WTaMo4 (space group Cmmm) by HSE12s → N(E) within ~0.2 eV of E$_F$ 0.384 states/eV per atom
Ca$_2$PdH$_4$ (space group I4/mmm, no. 139) by PET-MAD-S 1.6 (machine-learned potential) (remark: without LO-TO splitting) → highest optical phonon frequency at Γ 1788 1/cm
CoGa$_2$ (space group P4/mmm, no. 123) by DFT-r2SCAN → ρλ perpendicular to the c-axis 7.768 10⁻¹⁶ Ω m², c-axis resistivity–mean free path product 15.99 10⁻¹⁶ Ω m²
NbCu$_2$ (space group I4/mmm, no. 139) by DFT (LDA) → N(E) within ~0.2 eV of E$_F$ 0.714 states/eV per atom, mean carrier speed at the Fermi energy 5.730 10⁵ m/s
β-BeO, +4.5% equibiaxial strain in (110), other strain components zero by MACE-MPA-0 (machine-learned potential) → strain energy per atom 41.50 meV/atom, average in-plane stress (σ$_{xx}$ + σ$_{yy}$)/2 (tensile > 0) 18.65 GPa
Ca$_3$LaFe$_4$C$_4$ (space group I4mm, no. 107), (100) plane strained biaxially by -1% by DFT-r2SCAN → N(E) within ~0.4 eV of E$_F$ 0.727 states/eV per atom, strain energy per atom 1.988 meV/atom, average in-plane stress (σ$_{xx}$ + σ$_{yy}$)/2 (tensile > 0) -1.879 GPa
HfAu (space group Pmma) by PET-OMat-S (machine-learned potential) → V/N 19.5 A^3/atom
MnCr$_2$Te$_4$ (space group P$\bar{1}$, no. 2) by AM05 → net magnetic moment μ 0.00 μB/atom
NiPtAg$_2$O$_4$ (space group P2/m, no. 10), +3% [010] uniaxial strain by DFT-PBEsol (remark: without LO-TO splitting) → highest optical phonon frequency at Γ 667 1/cm
Ta$_2$Ti$_3$C$_2$N$_3$ (space group P3m1, no. 156) by SevenNet-l3i5 (machine-learned potential) → elastic constant C$_{44}$ 71.83 GPa, Hill-averaged Poisson ratio 0.309, polycrystalline longitudinal sound velocity 6.841 km/s, isotropic aggregate V$_S$ 3.597 km/s, Debye temperature Θ$_D$ from the average sound velocity 543.6 K
L10 TiIr by HISS → N(E) within ~0.2 eV of E$_F$ 0.482 states/eV per atom, mean carrier speed at the Fermi energy 6.344 10⁵ m/s, E − E(Cmmm) 71.81 meV/atom
AgNbMoAl (space group P4mm, no. 99) by DFT-PBEsol → V/N 16.6 A^3/atom
Sn3Pb3S2Se4 (space group C2) by DFT-PBEsol → minimum optical phonon frequency ω$_{min}$ at the Γ point (imaginary modes negative) 29.83 1/cm
wurtzite MgTe (space group P6$_3$mc, no. 186) by DFT-r2SCAN (remark: without LO-TO splitting) → highest optical phonon frequency at Γ 266 1/cm
Bi$_2$Te$_3$ (space group R$\bar{3}$c, no. 167) by DFT-HSE06 (remark: doubtful) → calculated lowest direct bandgap 1.145 eV; vs lab value: Bi2Te3 (R-3m): smallest direct gap 0.18 eV
SrTeF6 (space group Fm-3m) by DFT-r2SCAN → V/N 22.6 A^3/atom
LiRu2B2 (space group P4/mbm) by DFT-HSE06 → N(E) within ~0.2 eV of E$_F$ 0.266 states/eV per atom
BiSbSTe2 (space group C2/m) by r2SCAN+rVV10 → V/N 31.3 A^3/atom
Bi$_3$AlSe$_6$ (space group R3m, no. 160) by r2SCAN+D3(BJ)+SOC → formation enthalpy -0.44 eV/atom
ordered ZnS$_{0.25}$Se$_{0.25}$Te$_{0.5}$ (space group P3m1, no. 156) by DFT-PBEsol → harmonic average of the effective mass of holes over crystal directions 0.230 mₑ, Voigt–Reuss–Hill shear modulus 25.87 GPa, E$_{Hill}$ 67.54 GPa, elastic constant C$_{11}$ 93.43 GPa, elastic constant C$_{12}$ 42.04 GPa
SrPtO$_3$ (space group Cmcm, no. 63) by DFT (LDA) → calculated lowest direct bandgap 1.020 eV
MgHfNiPd (space group Cmm2, no. 35) by r2SCAN+rVV10 → V/N 16.2 A^3/atom
Hf$_2$GeN$_4$ (space group P$\bar{3}$m1, no. 164) by DFT-HSE06 → calculated lowest direct bandgap 1.328 eV
Cd$_3$Zn$_3$SeTe$_5$ (space group P3m1, no. 156), +3% [0001] uniaxial strain by r2SCANh → calculated lowest direct bandgap 1.130 eV
YScO$_4$ (space group Cm, no. 8) by DFT-r2SCAN (remark: doubtful: two programs disagree under PBEsol) → CBM effective mass 1.70 mₑ
ScGaAlN3 (space group P3m1), +1.5% biaxial strain in the (0001) plane by vdW-DF-C09 → strain energy per atom 7.385 meV/atom, average in-plane stress (σ$_{xx}$ + σ$_{yy}$)/2 (tensile > 0) 7.904 GPa
SrNi$_2$Cu$_3$ (space group P6/mmm, no. 191) by PET-OMat-S (machine-learned potential) (remark: without LO-TO splitting) → highest optical phonon frequency at Γ 258 1/cm
RbMoTeO$_6$ (space group P312, no. 149), uniaxially strained by +1% along [0001], zero transverse strain by PBEsol+DMFT → largest paramagnetic-state d-shell local moment at long times 0.368 μB, largest instantaneous d-shell magnetic moment 1.593 μB, m*/m$_{band}$ 1.590
CaNiSn$_3$ (space group I4mm, no. 107) by DFT-PBEsol → formation enthalpy -0.42 eV/atom
ordered Cd$_{0.75}$Hg$_{0.25}$SbAs (space group R3m, no. 160), (0001) plane strained biaxially by +4.5% by DFT-HSE06 (remark: doubtful) → strain energy per atom 21.57 meV/atom
MgScCu$_2$ (space group P4/mmm, no. 123) by DFT-PBEsol → elastic constant C$_{13}$ 63.16 GPa, elastic constant C$_{33}$ 118.7 GPa, elastic constant C$_{44}$ 51.73 GPa, directionally averaged bare plasma frequency 5.860 eV, ħω_p,ab 5.686 eV, c-axis Drude plasma frequency 6.193 eV
MnCuSe2 (space group P-4m2) by HSEsol → maximum atom-resolved spin moment 4.239 μB